compound	space group	method	formation enthalpy [eV atom⁻¹]
triclinic Ag3GaSiO5	P1, no. 1	r²SCAN	-1.46